First-principles data

Q: What does HSE06 give for neutral interstitial hydrogen in W₂TaB₄ (Immm) (35-atom cell)?
A: The density of states within about 0.4 eV of the Fermi level is 0.264 states/eV per atom.

Q: What does v2-sregTM give for a neutral molybdenum antisite on the silicon site (10-fold site) in Mo₃Si₄ (I4/mmm) (35-atom cell)?
A: The density of states within about 0.4 eV of the Fermi level is 0.328 states/eV per atom.

Task: estimate the HSE06 result for tin replacing indium in In₃Te₄ (P-43m) (1 in 12).
Answer: density of states within about 0.4 eV of the Fermi level 0.365 states/eV per atom

Q: What does PBEsol give for Cu4CrSe4 (I-42m)?
A: The density of states within about 0.4 eV of the Fermi level is 0.440 states/eV per atom, the spin polarisation near the Fermi level is 90.75 % and the largest spin moment on one atom is 2.307 μB.

Task: estimate the BEEF-vdW result for gold replacing copper in Ga₂CuPd₃ (C2/c) (1 in 4).
Answer: density of states within about 0.4 eV of the Fermi level 0.260 states/eV per atom

Q: What does PBEsol give for neutral interstitial boron in ordered Hf₀.₅Ti₀.₅N (R3m) (28-atom cell)?
A: The density of states within about 0.4 eV of the Fermi level is 0.400 states/eV per atom.

Q: What does MS2 give for AlWC₂ (P3m1)?
A: The density of states within about 0.4 eV of the Fermi level is 0.371 states/eV per atom.

Q: What does GAM give for AlZr₃O (Cmcm)?
A: The density of states within about 0.4 eV of the Fermi level is 0.576 states/eV per atom.